Computed values

DFT-r2SCAN gives a Ga atom (bonded to 4 O; 3.79 Å from the defect) at interstitial H (charge -1; as a hydroxyl; nearest metals Zn at 2.7 Å, In at 2.7 Å, Ga at 3.0 Å, Ga at 3.1 Å and In at 3.2 Å) in low-density amorphous structure of InGaZnO4 at 5.24 grams per cubic centimetre (remark: not checked against measurements; a learned potential made the glass; metals trap two of the electrons, and in HSE06 such forms are almost never as stable as charge +1; includes a lasting rearrangement of the glass; without the cell's charged background, about 0.2 eV higher per unit of positive charge; with the core hole its sign may differ) an initial-state Ga 1s binding-energy shift (relative to its element's mean in the defect-free film) of -0.25 eV and an initial-state Ga 1s binding-energy shift (relative to the same atom without the defect) of -0.16 eV.
DFT-r2SCAN gives a Ga atom (bonded to 5 O; 3.92 Å from the defect) at interstitial H (charge -1; as H on metal; nearest metals Ga at 1.5 Å, Ga at 2.7 Å, Ga at 2.9 Å, Ga at 3.1 Å and Ga at 3.4 Å) in amorphous Ga2O3 (remark: not checked against measurements; a learned potential made the glass; usually not the lowest form at this charge; without the cell's charged background, about 0.2 eV higher per unit of positive charge; with the core hole its sign may differ) an initial-state Ga 1s binding-energy shift (relative to its element's mean in the defect-free film) of -0.09 eV and an initial-state Ga 1s binding-energy shift (relative to the same atom without the defect) of 0.05 eV.